monoclinic In2Al3N5 in No. 12, ε_biax = -1% in the (001) plane | HSE06 | computed lowest direct bandgap 3.654 eV
monoclinic C7H5Sb in No. 7 | r2SCAN | computed lowest direct bandgap 2.191 eV
Li2O in Pnma, +3% biaxial strain in the (100) plane, other dimensions held | AM05 | computed lowest direct bandgap 5.100 eV
PdS2Br6 in P-1, at 2 GPa | HSE06 | computed lowest direct bandgap 1.998 eV
trigonal SnBi4S7 in No. 164 | SCAN+rVV10 | computed lowest direct bandgap 0.774 eV
trigonal Sc2CuAlO5 in No. 156, in the Sc2CuGaO5 lattice | TPSSh | computed lowest direct bandgap 0.821 eV
In2Si2O7 in P21/m, -0.75% uniaxial strain along [100] | HSE06 | computed lowest direct bandgap 4.391 eV
trigonal TiSnPtSe6 in No. 156, +2% uniaxial strain parallel to [1-100] | HSE12s (remark: doubtful) | computed lowest direct bandgap 0.577 eV
triclinic C16H22O8 in No. 2, at 1 GPa | GW (G₀W₀@r2SCAN) | computed lowest direct bandgap 5.341 eV
monoclinic C5H13Cl3N2Zn in No. 4, at 4 GPa | HSE06+D3 | computed lowest direct bandgap 7.027 eV
monoclinic InAlTeS2 in No. 8 | LDA | computed lowest direct bandgap 0.299 eV
monoclinic Hf3ZrNi4Ga2Sb2 in No. 5, +1.2% uniaxial strain parallel to [001] | r2SCAN | computed lowest direct bandgap 0.538 eV
tetragonal Pb2MgSSe2 in No. 107 | HSE06 | computed lowest direct bandgap 1.557 eV
monoclinic Cu4ZnCdSn2S8 in No. 5, (001) plane strained biaxially by +2%, remaining dimensions unchanged | HSEsol | computed lowest direct bandgap 1.187 eV
monoclinic Cd3Zn2Se3Te2 in No. 8 | PBE0 | computed lowest direct bandgap 1.941 eV
ilmenite-type CuVO3 in No. 148 | r2SCANh | computed lowest direct bandgap 1.515 eV | median of the optical transition energies 2.502 eV